Computed values

r²SCAN run on 4H-SiC (P63mc), defect pair of sulfur on the carbon site and magnesium on the silicon site, lowest-energy configuration for each charge state (remark: not checked against measurements) finished: Ω_rel for q = +1 with EF at the valence-band maximum = 15.5 Å3, Ω_rel for q = +1 with EF at the conduction-band minimum = 15.9 Å3, dE_f/dε_∥ ((001) biaxial strain, tension positive, charge state +1, EF = E_VBM) = -499 meV/%, dE_f/dε for uniaxial stress ∥ [100] (ε > 0 in tension, q = +1, EF = E_VBM, min. over orientations) = -238 meV/%, maximum strain derivative of the defect formation energy over orientations, uniaxial tension along [100], charge state +1, Fermi level at the VBM = -180 meV/%
rev-vdW-DF2 run on a 6-atom Zn cluster on bare GaN(10-10), lowest form found, unreacted with the surface (remark: the same calculation in r2SCAN+rVV10 missed its lab check; a larger cell may hold a lower, longer shape) finished: energy gain per atom on clustering of isolated adatoms (positive if clustering is favourable) = 0.12 eV, detachment energy of one atom to an isolated adatom = 0.00 eV, formation energy per atom relative to the bulk metal = 0.14 eV, average binding energy per atom of the supported cluster, free-atom reference (positive = bound) = 0.96 eV, energy required to break up into separate 4- and 2-atom clusters on the surface = 0.49 eV, energy required to break up into separate 3- and 3-atom clusters on the surface = 0.51 eV
r2SCAN+rVV10 run on polar orthorhombic (Pca21) Hf0.5Zr0.5O2 with Sr on 3.12% of the cation sites and compensating vacancies on 1.56% of the O sites, (111) film, in-plane biaxial strain +2%, a single quasi-random Zr16Hf15SrO63 configuration, best (lowest) unconstrained path found for reversing P in 32 f.u. (remark: not checked against measurements) finished: ferroelectric switching energy barrier = 22.8 meV per formula unit
r2SCAN+rVV10 run on hydroxylated α-Al2O3(0001), with 15.3 bridging OH per nm², band of the Al-O stretch of OH bonded to two Al (3 modes per cell) at the reacting site after the step O-H* + HfCl4 → O-HfCl3* + HCl, 1.4 nm² cell (remark: not checked against measurements; the product may have lower forms; less sure, as it couples to atoms that were held) finished: absolute IR intensity A per cell (E-field perpendicular to the surface) = 15 km/mol
r2SCAN+rVV10 on rescaled rev-vdW-DF2 geometries run on layer of atomic H on the (110) facet of W, H areal density 10.5 atoms nm⁻² (remark: the same calculation in rev-vdW-DF2 missed its lab check on pure metals) finished: mean E_ads per H vs. ½ H2(g), negative = exothermic = -0.82 eV
TASK run on oxygen vacancy near the a-La2O3/a-HfO2 interface, distance to interface 2 = 3.2 Å, in a-HfO2, Hf coordination number 3 (remark: one site in one model; not converged with the cell's size; a lower structure may be missing; the same calculation in HSE06 missed its lab check) finished: thermodynamic transition level ε(+2/0) relative to the valence band maximum of amorphous La2O3 = 3.14 eV
r2SCAN ΔSCF run on hafnon (HfSiO4), defect pair of fluorine on the oxygen site and boron on the silicon site, charge 0, atom: B with 3 O at 1.39 to 1.40 Å, part of the defect (remark: such values missed their lab check, which had only other elements) finished: B 1s XPS chemical shift vs. B on the Si site (q = -1) = 0.46 eV, initial-state contribution to the B 1s core-level shift relative to substitutional B on the Si site in charge state -1 = 0.28 eV, final-state relaxation contribution to the B 1s BE shift (reference: B on the Si sublattice at charge -1) = 0.18 eV
r2SCAN+rVV10 run on freestanding Hf0.5Zr0.5O2 membrane with (110) faces and 8 cation layers, derived from the monoclinic P21/c polymorph, 1 additional O incorporated as peroxide at each surface, cell area 38 Å², Hf and Zr on alternating atomic planes (remark: the same calculation in HSE06 missed its lab check; the k-mesh can miss a band edge) finished: IE from the bulk valence band edge (higher-E_vac face) = 6.64 eV, bulk-based ionization potential (IP) of the surface with lower E_vac = 6.55 eV